Computed values

- monoclinic Rb2NaTlI4 (P2/m): r²SCAN hole mass (harmonic mean over directions) 1.248 m_e